DFT results

r2SCAN meta-GGA run on Sc₆Te₂S₃ (space group C2/m, monoclinic) finished: total magnetic moment per atom = 0.00 μ_B/atom
r2SCAN meta-GGA run on Dy3Co2In2 (space group Cmmm) (remark: 4f moments left out) finished: total magnetic moment per atom = 0.00 μ_B/atom
r2SCAN+U run on Y7NbMo8F48 (space group P-1) (remark: the magnetic order is undecided) finished: total magnetic moment per atom = 0.06 μ_B/atom
r2SCAN meta-GGA run on Ag₈Hg₃Ge₄WO₁₆ (space group P1, triclinic) finished: total magnetic moment per atom = 0.00 μ_B/atom
DFT (PBEsol) run on Nb6RhAu (space group Pm-3) finished: total magnetic moment per atom = 0.00 μ_B/atom
r2SCAN meta-GGA run on SnGaV₄C₂ (space group Pmmn, orthorhombic) finished: total magnetic moment per atom = 0.00 μ_B/atom
r2SCAN meta-GGA run on La8Ga2Ti2O19 (space group P-1) finished: total magnetic moment per atom = 0.00 μ_B/atom
r2SCAN meta-GGA run on Zn₃CuNi₄ (space group P4/mmm, tetragonal) finished: total magnetic moment per atom = 0.00 μ_B/atom
r2SCAN meta-GGA run on Co4Al3Ge (space group R-3m) finished: total magnetic moment per atom = 0.00 μ_B/atom
r2SCAN+rVV10 run on ScHfRu2 (space group Fm-3m) finished: total magnetic moment per atom = 0.00 μ_B/atom
r2SCAN+U run on RbFeF4 (space group P4/mmm) finished: total magnetic moment per atom = 0.00 μ_B/atom
r2SCAN meta-GGA run on Zn₂Nb₃N (space group P4₁32, cubic) finished: total magnetic moment per atom = 0.00 μ_B/atom
r2SCAN+rVV10 run on RuRb₂ONI₅ (space group Pnma, orthorhombic) finished: total magnetic moment per atom = 0.00 μ_B/atom
r2SCAN+rVV10 run on antiperovskite SnY₃C finished: total magnetic moment per atom = 0.00 μ_B/atom
r2SCAN+rVV10 run on Ga₂LiNaSi₄O₁₂ (space group C2, monoclinic) finished: total magnetic moment per atom = 0.00 μ_B/atom
r2SCAN meta-GGA run on Ti₂ZrN₄ (space group Pnma, orthorhombic) finished: total magnetic moment per atom = 0.00 μ_B/atom
r2SCAN meta-GGA run on RhFe₂B₂ (space group P4/mbm, tetragonal) (remark: the magnetic order is undecided) finished: total magnetic moment per atom = 1.14 μ_B/atom
r2SCAN+rVV10 run on BeCdSe₂ (space group Pna2₁, orthorhombic) finished: total magnetic moment per atom = 0.00 μ_B/atom
r2SCAN meta-GGA run on Sc₄SeS₄ (space group I4/m, tetragonal) finished: total magnetic moment per atom = 0.00 μ_B/atom
r2SCAN meta-GGA run on Y3Zr4N8 (space group C2/m) finished: total magnetic moment per atom = 0.00 μ_B/atom
r2SCAN meta-GGA run on Ti3Cu4Al2 (space group P-3m1) (remark: the magnetic order is undecided) finished: total magnetic moment per atom = 0.00 μ_B/atom
r2SCAN meta-GGA run on CdRh₂₄Co₂₃As₂₄ (space group Pm, monoclinic) (remark: the magnetic order is undecided) finished: total magnetic moment per atom = 0.23 μ_B/atom
r2SCAN+rVV10 run on Zn₃CuCa (space group Cmcm, orthorhombic) finished: total magnetic moment per atom = 0.00 μ_B/atom
r2SCAN+rVV10 run on InCd₂CuS₄ (space group I4̄2m, tetragonal) finished: total magnetic moment per atom = 0.00 μ_B/atom
r2SCAN meta-GGA run on Zn₆Ba₃Si₄TeO₂₀ (space group C2/m, monoclinic) finished: total magnetic moment per atom = 0.00 μ_B/atom
r2SCANh run on WZr₃N₆ (space group Iba2, orthorhombic) finished: total magnetic moment per atom = 0.00 μ_B/atom
r2SCAN meta-GGA run on LiSr24Ca7O32 (space group R3m) finished: total magnetic moment per atom = 0.00 μ_B/atom
r2SCAN meta-GGA run on Ag₅GeO₄ (space group P2₁/c, monoclinic) finished: total magnetic moment per atom = 0.00 μ_B/atom
r2SCAN+rVV10 run on spinel cadmium gallate finished: total magnetic moment per atom = 0.00 μ_B/atom
r2SCAN meta-GGA run on Sr2Pt2Al (space group C2/c) finished: total magnetic moment per atom = 0.00 μ_B/atom
r2SCAN meta-GGA run on Hg₃TeS₂ (space group Cc, monoclinic) finished: total magnetic moment per atom = 0.00 μ_B/atom
r2SCAN meta-GGA run on BaNi2Ge2 (space group I4/mmm) finished: total magnetic moment per atom = 0.00 μ_B/atom